monoclinic CuHg3AlO5 (copper mercury aluminum oxide) in Pc; r2SCAN+rVV10; net spin moment: 0.00 μB/atom
monoclinic Ag3GeInO5 in C2/m; r2SCAN; net spin moment: 0.00 μB/atom
monoclinic Tl4SnS3 (thallium tin sulfide) in Cm; r2SCAN+rVV10; net spin moment: 0.00 μB/atom
tetragonal intermetallic CaNb4Pd2 in P4/mmm; r2SCAN; net spin moment: 0.00 μB/atom
monoclinic BiFeMoO7Sb in Cc; r2SCAN+rVV10; net spin moment: 0.00 μB/atom
orthorhombic Nb6GaC4 (niobium gallium carbide) in Cmcm; r2SCAN; net spin moment: 0.00 μB/atom
Ni3Al3Ge4 in Im-3m; r2SCAN; net spin moment: 0.00 μB/atom
monoclinic MnFe3Ge4 (manganese iron germanide) in Cm; r2SCAN; net spin moment: 1.16 μB/atom
monoclinic Cl4OV2 in P21/m; r2SCAN+U+rVV10; net spin moment: 0.00 μB/atom
Zn3InN3 in I4/mmm; r2SCAN; net spin moment: 0.00 μB/atom
rhombohedral CNRe3 in R3m; r2SCAN; net spin moment: 0.00 μB/atom
ZnAlN in Cc; r2SCAN; net spin moment: 0.00 μB/atom
rhombohedral intermetallic Nb4Mn3Be6 in R-3m; r2SCAN; net spin moment: 0.00 μB/atom
Sr2Bi2O7 in Imma; r2SCAN; net spin moment: 0.00 μB/atom
cubic BaZnTi2N4 (barium zinc titanium nitride) in P213; r2SCAN+rVV10; net spin moment: 0.00 μB/atom
trigonal CaNaNb3O18Te3 in P-3m1; r2SCAN; net spin moment: 0.00 μB/atom
monoclinic Cr6C (chromium carbide) in C2/m; r2SCAN; net spin moment: 0.00 μB/atom
Ba3O2(O2) in C2/m; r2SCAN; net spin moment: 0.00 μB/atom
BiP2O6F in P21/m; r2SCAN+rVV10; net spin moment: 0.00 μB/atom
LaHfFe2 in Pmmn; r2SCAN; net spin moment: 0.00 μB/atom
LiSrCuGeSe4 in I-4; r2SCAN+rVV10; net spin moment: 0.00 μB/atom
orthorhombic AlGaInMnO6 in Pna21; r2SCAN; net spin moment: 0.00 μB/atom
cubic HfTiF6 (hafnium titanium fluoride) in Fm-3m; r2SCAN+U; net spin moment: 0.00 μB/atom
rhombohedral BiCoO6SbSr in R3; r2SCAN+U; net spin moment: 0.00 μB/atom
orthorhombic CaBiFeO4 (calcium bismuth iron oxide) in Pna21; r2SCAN+U; net spin moment: 0.00 μB/atom
tetragonal ISbSe2Zn4 in I-42m; r2SCANh; net spin moment: 0.00 μB/atom
tetragonal Co6B (cobalt boride) in P4/mbm; r2SCAN; net spin moment: 1.43 μB/atom
Sr2Cu2IrO5 in Cmce; r2SCAN; net spin moment: 0.05 μB/atom
MnTc3O8 in C2/m; r2SCAN (remark: the magnetic order is undecided); net spin moment: 0.05 μB/atom
orthorhombic AlO5SbSr2 in P212121; r2SCAN; net spin moment: 0.00 μB/atom
Fe3NS2 in Imm2; r2SCAN; net spin moment: 0.00 μB/atom
orthorhombic CuCoInO4 (copper cobalt indium oxide) in Imma; r2SCAN+U; net spin moment: 0.00 μB/atom